Calculated properties

SrZnPt2Sn in I-4m2 by PBEsol (remark: without LO-TO splitting) => highest phonon wavenumber at q = 0 (without LO–TO splitting) 176 cm-1